{"compound": "a free-standing (100) film of 4 cation layers cut from polar orthorhombic (Pca21) HfO2", "system": "polar axis c, with 2 H2O taken up on each face per 25 Å² cell", "method": "r2SCAN+rVV10", "remark": "not checked against measurements", "surface stress component parallel to the 5.01 Å lattice vector (positive = tensile) [N/m]": 1.24, "surface stress component perpendicular to the 5.01 Å axis (positive in tension) [N/m]": -2.45, "magnitude of the surface shear stress along the 5.01 Å cell edge [N/m]": 0.87}